{"formula": "SrTcO3", "sg": "Pnma", "xc": "DFT-r2SCAN", "formation enthalpy [eV/atom]": -2.44}
{"formula": "Ga₂₄AuB₇N₃₂", "sg": "#1", "xc": "DFT-r2SCAN", "formation enthalpy [eV/atom]": -0.53}
{"formula": "CaSn₂O₃ (calcium tin oxide)", "sg": "#62", "xc": "DFT-r2SCAN", "formation enthalpy [eV/atom]": -1.95}
{"formula": "DyPt₈P₂ (dysprosium platinum phosphide)", "sg": "#12", "xc": "DFT-r2SCAN", "formation enthalpy [eV/atom]": -0.72}
{"formula": "stibnite-type BiSbSe₃", "xc": "r2SCAN+rVV10", "formation enthalpy [eV/atom]": -0.36}
{"formula": "Ca5Sn2As6", "sg": "Pbam", "xc": "DFT-r2SCAN", "formation enthalpy [eV/atom]": -1.04}
{"formula": "YC₂O₆", "sg": "#122", "xc": "DFT-r2SCAN", "formation enthalpy [eV/atom]": -1.99}
{"formula": "Sm2Bi2Ti3O12", "sg": "I4/mmm", "xc": "DFT-HSE06", "formation enthalpy [eV/atom]": -2.78}